Cs$_2$Ni$_3$S$_4$ (Fmmm, #69) by r2SCAN+rVV10 -> cell volume per atom 23.6 Å^3/atom
Sb$_2$O$_2$(CO$_3$) (Cc, #9) by r2SCAN+rVV10 -> cell volume per atom 14.8 Å^3/atom